First-principles data

crystal & symmetry & case & theory & remark & result \\
\hline
Mg3Cd2HgS6 & Cm & neutral cadmium vacancy (V(Cd)) (site 2 of 2), simulation box of 36 atoms & optB88-vdW & doubtful: the moment doesn't fit the electron count, so bands are partly filled on this k-mesh & net spin moment of the cell 1.893 μB; largest spin moment on one atom 0.354 μB \\
Cd6HgS4Se3 & R3m & - & r2SCAN meta-GGA & - & theoretical widest gap near the Fermi level 0.808 eV; theoretical gap between filled and empty levels 0.808 eV \\
Mg6Ag2Ga & P-3m1 & - & OFR2 & doubtful & density of states within about 0.4 eV of the Fermi level 0.288 states/eV per atom \\
MgPb4S2Se3 & R3m & - & PET-OMat-S (machine-learned potential) & - & lowest optical phonon at the zone centre (negative if imaginary) 29.81 cm⁻¹ \\
Cu8Sb & - & (110) film, approx. thickness 11 Å, Au instead of the outermost Cu & HISS & - & work function 5.44 eV \\
Ta2Se & - & neutral tantalum vacancy (V(Ta)) (13-fold site) in a sheet, simulation box of 54 atoms & r2SCAN meta-GGA & - & height between the outermost atoms 7.304 Å; mean outward shift of the defect site's first shell of neighbours -0.022 Å; largest shift of a host atom 0.122 Å \\
RbBrF & I4/mmm & - & r2SCAN meta-GGA & - & volume 26.7 Å³ per atom \\
φ-AgIn2 & - & calcium atom occupying an indium lattice site (Ca(In)), substituted fraction x = 1/16 & HSE06 hybrid DFT & - & substitution energy -1.08 eV \\
TiNiSi-type TiPtGe & - & (001) facet, 7.5-Å-thick slab & r2SCAN meta-GGA & - & mean distance to the nearest neighbour 2.555 Å; distance between the film's outermost nuclei 6.217 Å; shortest distance between two atoms 2.440 Å \\
HfTi2AlN & Cmcm & - & SevenNet-l3i5 (machine-learned potential) & - & bulk modulus 128 GPa \\
Ga3Al4P7 & R3 & neutral aluminum self-interstitial (Al(i)), 28-atom host supercell, chemical potentials taken from the elemental phases & SCAN+rVV10 & doubtful: it includes the strain energy of another functional's geometry & formation energy 4.26 eV \\
K2SCl4Br2 & I4/m & - & PBEsol+D3(BJ) & - & mean electron effective mass 0.57 electron masses \\